First-principles data

At the r2SCAN+rVV10 shifted to the HSE06 gap level, Tl₂BiAsTe₄ (P2/m) shows a refractive index at 589 nm (at 6° from c) of 5.88, a refractive index at 589 nm (nearly perpendicular to the bc plane) of 6.35 and a refractive index at 589 nm (along b) of 6.63.